First-principles data

Compound	Space group	Method	d_NN(Be–Cl) [Å]	d_NN(Pb–Cl) [Å]	d_NN(Tl–Cl) [Å]
Tl2PbBeCl6	R3	r2SCAN+rVV10	1.93	2.67	3.08